Simulation summary

Q: What does G0W0@ωB97X-D3(BJ)//ωB97X-D3(BJ) give for gaseous C2F5CH2OH (name: 2,2,3,3,3-pentafluoro-1-propanol) (remark: not checked against measurements)?
A: The vertical ionization energy from occupied level 18 (counted from the HOMO, degenerate levels as one) is 38.8 eV and the vertical ionization energy from occupied level 20 (counted from the HOMO, degenerate levels as one) is 40.1 eV.